| Formula | Functional | Valence band step from InBr to CdZnTe₂ [eV] | Conduction band step from InBr to CdZnTe₂ [eV] |
|---|---|---|---|
| tetragonal CdZnTe₂(001) [zincblende (100)]/orthorhombic InBr(010) heterostructure | r²SCAN+rVV10 with HSE06 band edges | -0.04 | 0.18 |